Within PBEsol on HSE06 geometries, Ag on Si's site in diamond cubic Si (Fd-3m) (charge -2, spin 1/2, about C1 symmetry, nucleus: Si with 4 Si at 2.36 to 2.37 Å, 3.85 Å from the atom with the most spin) is found to have a N↑ − N↓ in the atom's Voronoi cell of 0.027 electrons.